Compound	Space group	Method	Remark	Result
Y2Pd5Si2	P4/mmm	SevenNet-l3i5 (machine-learned potential)	-	G_Hill 38.60 GPa; E_Hill 105.3 GPa; C11 170.0 GPa; C12 97.87 GPa; C13 112.7 GPa; C33 177.1 GPa
La2Rh4FeBi3	P-4m2	HSE03	not the ground state	density of electronic states g(E) within roughly 0.2 eV on either side of the Fermi level 0.403 states/eV per atom; spin polarization near E_F -26.48 %; largest on-site spin moment 3.499 Bohr magnetons